Li2AuSn2 (I41/amd) / r²SCAN / calculated density: 6.96 g/cc / formation energy ΔE<sub>cp</sub> relative to the most competing phases: 182 meV/atom / cohesive energy (E<sub>coh</sub>): 2.91 eV per atom / density of states at the Fermi energy: 0.34 per eV per atom
Ni3 Zn1 (Pm-3m) / r²SCAN / calculated density: 9.10 g/cc / formation energy ΔE<sub>cp</sub> relative to the most competing phases: 22 meV/atom / cohesive energy (E<sub>coh</sub>): 3.96 eV per atom / density of states at the Fermi energy: 0.62 per eV per atom